DFT results

I elimination from cyclo[CH(SiI$_2$)CHCHCHCH]* to give cyclo[CH(SiI)CHCHCHCH]* + I* on the Si-terminated (011) face of RhSi in the MnP structure (b < a < c) | r²SCAN+rVV10//rev-vdW-DF2 (remark: not checked against measurements) | reaction energy at infinite separation of the adsorbed species: 0.16 eV
loss of one H atom from adsorbed CH$_2$ to the Cu(111) surface, leaving CH* and H* | rev-vdW-DF2 (remark: not checked against measurements) | reaction energy at infinite separation of the adsorbed species: 0.42 eV
amorphous HfO$_2$ film surface with an areal OH density of 6.7/nm², reaction OH* + aniline → NHPh* + H2O, supercell area of 1.19 nm² | rev-vdW-DF2//r²SCAN+rVV10 (remark: not checked against measurements; one patch of a glass that a learned potential made) | reaction energy from the separated reactants to the adsorbed products: -0.19 eV | E(separated products) − E(separated reactants): 0.39 eV | desorption energy of the gaseous by-product: 0.58 eV
amorphous Zr2Al2O7, reaction Zr-O + HF → Zr-F + H-O of one molecule with one Zr-O bond, at one 2.22 Å bond picked for a low product, with the attacked Zr bonded to 7 O, and the leaving O to 3 Zr at angles of 87° and 104° to the bond | r²SCAN on r²SCAN+rVV10 geometries (remark: the same calculation in r2SCAN+rVV10 missed its lab check on reaction energies; a learned potential made the glass; other bonds change too; the search is unsure in glasses with a metal; the molecule splits at another bond first) | energy of the product minus that of the free molecule plus the empty glass: -1.32 eV
dissociation step *Al(CH$_3$)I$_2$ → *AlI$_2$ + *CH$_3$ on the (111) facet of Mo | rev-vdW-DF2 (remark: this method puts whole depositions too far uphill) | reaction energy at infinite separation of the adsorbed species: 0.03 eV
cleavage of hydrogen from surface-bound CH$_2$NH$_2$, with CH$_2$NH and H both staying adsorbed, on tetragonal MoSi$_2$(112) terminated by silicon | optB88-vdW//rev-vdW-DF2 (remark: not checked against measurements) | reaction energy at infinite separation of the adsorbed species: -0.29 eV
the reaction Ni(dmap)* → Ni* + dmap* on Ni/Si-terminated NiSi(111), dmap: 1-dimethylamino-2-propoxide | RPBE//rev-vdW-DF2 (remark: this method puts whole depositions too far uphill) | reaction energy at infinite separation of the adsorbed species: 0.44 eV
bare W(110), reaction AlMe2(OiPr) → AlMe(OiPr)* + Me* (AlMe2(OiPr) = isopropoxodimethylaluminium), 1.13 nm² cell | rev-vdW-DF2//r²SCAN+rVV10 (remark: not checked against measurements) | reaction energy from the separated reactants to the adsorbed products, with the surface annealed: -2.95 eV
reaction Ni(tmeda)Cl2* → Ni(CH3N(CH3)CH2CHN(CH3)CH3)Cl2* + H* on Ni-terminated δ-Ni2Si(100) (axes b < a < c), tmeda: tetramethylethylenediamine | rev-vdW-DF2 (remark: this method puts whole depositions too far uphill) | reaction energy at infinite separation of the adsorbed species: -0.89 eV
surface dissociation step CH$_3$CHCH$_3$* + * → CH$_3$CCH$_3$* + H* on N/Ti-terminated TiN(100) | rev-vdW-DF2 (remark: not checked against measurements) | reaction energy at infinite separation of the adsorbed species: 1.39 eV
beta-Si$_3$N$_4$ (0001) with 6.0 OH and 6.0 NH groups per nm², reaction Ru(tmm)(CO)3 → Ru(tmm)(CO)2* + CO (Ru(tmm)(CO)3 = tricarbonyl(trimethylenemethane)ruthenium) at a full inhibitor layer of (dimethylamino)trimethylsilane (bound by SiMe3(NMe2) + H* → SiC3H9* + C2H7N; 2.0 per nm²), supercell area of 1.50 nm² | HSE06-D3(BJ)//r²SCAN+rVV10 (remark: not checked against measurements; the slab has a lower form) | reaction energy from the separated reactants to the adsorbed products: 2.06 eV | E(separated products) − E(separated reactants): 2.07 eV
amorphous SiO$_2$ film surface with an areal OH density of 4.1/nm², reaction C5H13O2Si* + H* → C3H8 + C2H6O2Si* at a full inhibitor layer of trimethoxy(propyl)silane (bound by Si(nPr)(OMe)3 + H* → SiC5H13O2* + CH4O; 2.8 per nm²), supercell area of 1.45 nm² | r²SCAN+rVV10 (remark: this method missed its lab check on layers' densities and losses; one patch of a glass that a learned potential made; the slab has a lower form) | energy change of reaction, with the products still adsorbed: -0.83 eV | reaction energy to the separated products: -0.63 eV | desorption energy of the gaseous by-product: 0.21 eV